{"compound": "CH3NC(CH3)NCH2 adsorbed on Al/Ni-terminated NiAl(110)", "method": "r2SCAN+rVV10//rev-vdW-DF2", "remark": "the same calculation in rev-vdW-DF2 missed its lab check", "ΔE_ads (negative for stable adsorption) [eV]": -2.71, "E_f [CH₄(g)/NH₃(g)/H₂(g) reference] [eV]": 4.21}
{"compound": "sulfur on the Ru sublattice at the Σ3 (111)[11̄0] symmetric tilt grain boundary in RuAl with the CsCl structure", "system": "solute coverage of 1.62 nm⁻²", "method": "r2SCAN + Landauer transport", "remark": "this method missed its lab check on pure metals' clean boundaries; may not be converged", "solute-induced increase in specific grain boundary resistance [fΩ m²]": 0.31, "RA [fΩ m²]": 1.81, "mean electron reflection probability [%]": 71.6, "G/A (Landauer) [×10¹⁵ S/m²]": 0.3951}
{"compound": "zirconium disilicide (ZrSi₂)", "space_group": "Cmcm, orthorhombic", "system": "(001) face, axes: 3.7 × 14.8 × 3.7 Å", "experiment": "ZrSi2 (Cmcm): work function 3.95 eV", "method": "r2SCAN+rVV10//rev-vdW-DF2", "remark": "not checked against measurements", "work function φ [eV]": 4.41}
{"compound": "the reactant complex of the gas-phase abstraction Pt(CH3)2(cod) + OH → Pt(cyclo[CH2CH2CHCHCH2CHCHCH])(CH3)2 + H2O", "system": "doublet; cod: 1,5-cyclooctadiene", "method": "ωB97M-V//ωB97X-D3(BJ)", "remark": "not checked against measurements", "ΔH(298 K) relative to separated reactants [kJ mol⁻¹]": -83.0}
{"compound": "epitaxial Co strained to the in-plane lattice of Ti(0001)", "system": "3 atomic layers", "method": "r2SCAN+rVV10", "remark": "the slab's magnetism may be an artefact", "work function, φ [eV]": 4.21, "shortest interfacial bond length to substrate Ti [angstrom]": 2.48, "absolute value of the Hirshfeld-projected spin moment per atom, top layer [μ_B]": 2.10, "d-band center of the top layer relative to the Fermi level [eV]": -1.87}
{"compound": "bare Mo(110)", "system": "ordered monolayer of the phosphonic acid C12H24F3O3P (R-PO(OH)2 → RPO3H* + ½ H2, R = 12,12,12-trifluorododecyl), 4.09 molecules per nm², 2 per cell", "method": "rev-vdW-DF2", "remark": "this kind of calculation missed its lab check", "ML thickness (top atom of uncoated substrate to top atom of film, leaving out H) [angstrom]": 15.1}
{"compound": "pristine monoclinic ZrO₂(1̄11) slab after adding 0.8 HBr per nm² as adsorbate", "system": "reaction HBr(g) → HBr(surface, split or whole), periodic surface cell, 1.33 nm² in area", "method": "(RPA+rSE)@PBEsol//r2SCAN+rVV10", "remark": "not checked against measurements; rSE may overbind here", "ΔEr averaged over coverage from 0 to this value [eV]": -2.11}
{"compound": "4H-silicon carbide", "system": "hydrogen interstitial next to chlorine incorporated on the carbon sublattice, 4H polytype, q = -1, S = 1/2, hexagonal C site, near-C1 symmetry", "method": "DD-PBE0 on HSE06 geometries", "total spin-up minus spin-down population of the C atoms [electrons]": 0.32, "total spin-up minus spin-down population of the Cl atoms [electrons]": 0.02, "total spin-up minus spin-down population of the H atoms [electrons]": 0.00, "total spin-up minus spin-down population of the Si atoms [electrons]": 0.66}
{"compound": "substitutional Al on the Pd site in amorphous Pd₈₀Si₂₀", "system": "site-averaged", "method": "r2SCAN", "remark": "not checked against measurements; a learned potential made the glass; some hops end in hardly any well; sites were chosen for an easy hop of the host's atom", "ΔE‡ for the hop into a neighboring Pd vacancy [eV]": 0.22}
{"compound": "near-interface dangling-bond defect on a Si atom bonded to two other Si atoms and one O, in Al-doped HfO₂/SiO₂ on (001) silicon", "system": "at a depth of 0.5 Å in Si, measured from interface 4 between its lower (001) face and SiO₂", "method": "HSE06", "remark": "one site in one model; this method failed its lab check", "vertical trap level ET − EV(Si) for charge +1 → 0 [eV]": 0.76, "reorganisation energy released in charge state 0 after vertical charge transition from +1 [eV]": 0.49, "total mass-weighted displacement, +1/0 [amu^½ Å]": 3.3}
{"compound": "bare W(110) versus amorphous Si3N4 with 4.3 NH2 and 4.3 NH per nm²", "system": "initial uptake of tetrakis(tert-butoxo)hafnium after the inhibitor (dimethylamino)trimethylsilane (100 Pa; a layer with a one-molecule gap in each cell wherever it stays), precursor at 10 Pa", "method": "transition-state theory on r2SCAN+rVV10 (no better than guessing on published processes)", "remark": "this method missed its lab check on sticking probabilities; first steps on ideal surfaces, not a film's selectivity; one patch of a glass that a learned potential made; the slab has a lower form; this approach missed its lab check on selectivity; uptake on W(110) is rough", "log10 of the uptake rate ratio of W(110) to Si₃N₄ at 150 °C": -1.3, "log10 of the uptake rate ratio of W(110) to Si₃N₄ at 250 °C": -1.9, "log10 of the uptake rate ratio of W(110) to Si₃N₄ at 350 °C": -1.6}
{"compound": "Al₀.₇₅Sc₀.₂₅N (wurtzite), La content 8.33% of cation sites", "system": "(0001)-oriented film at +1% biaxial strain, single Al₃₂Sc₁₂La₄N₄₈ special quasirandom structure", "method": "r2SCAN", "remark": "not checked against measurements", "stiffened longitudinal acoustic velocity along c [km s⁻¹]": 8.34}